[r²SCAN] AgMg2InTe4 (space group I-42m): density = 4.78 g/cm³, energy above competing phases = 8 meV/atom, cohesive energy = 2.93 eV/atom
[r²SCAN] Mg4ZnO5 (space group C2/m): density = 4.30 g/cm³, energy above competing phases = 18 meV/atom, cohesive energy = 4.94 eV/atom
[r²SCAN+rVV10] SrBe3O4 (space group P-62c): density = 3.67 g/cm³, energy above competing phases = -4 meV/atom, cohesive energy = 6.16 eV/atom
[r²SCAN] Sc2HfN (space group Immm): density = 6.47 g/cm³, energy above competing phases = 98 meV/atom, cohesive energy = 5.81 eV/atom, states at Fermi level = 0.80 per eV per atom
[r²SCAN] K2PdSe2 (space group Immm): density = 4.20 g/cm³, energy above competing phases = -54 meV/atom, cohesive energy = 3.23 eV/atom
[r²SCAN] NbMoN2 (space group Pmmn): density = 8.71 g/cm³, energy above competing phases = 156 meV/atom, cohesive energy = 6.20 eV/atom, states at Fermi level = 0.43 per eV per atom
[r²SCAN] LaAg2Bi2 (space group P4/nmm): density = 9.25 g/cm³, energy above competing phases = 217 meV/atom, cohesive energy = 3.18 eV/atom, states at Fermi level = 0.37 per eV per atom
[LDA] As2Te2S (space group R-3m): density = 6.04 g/cm³, energy above competing phases = -22 meV/atom
[r²SCAN] TmPt2B (space group P6_222): density = 14.91 g/cm³, energy above competing phases = -68 meV/atom, states at Fermi level = 0.19 per eV per atom
[r²SCAN+rVV10] Suzuki-type Na6CdCl8: density = 2.58 g/cm³, energy above competing phases = -3 meV/atom, cohesive energy = 3.25 eV/atom
[r²SCAN] diboron trioxide-II: density = 3.10 g/cm³, energy above competing phases = 11 meV/atom, cohesive energy = 6.71 eV/atom; vs experimental value: density = 3.11 g/cm³ (B2O3-II); B2O3 (phase not stated): cohesive energy = 748.81 kcal/mol, or 6.4943 eV per atom (single crystal, 0 K)
[r²SCAN] ordered Ta0.25Nb0.75C (space group Cmmm): density = 9.39 g/cm³, energy above competing phases = 12 meV/atom, cohesive energy = 7.85 eV/atom, states at Fermi level = 0.36 per eV per atom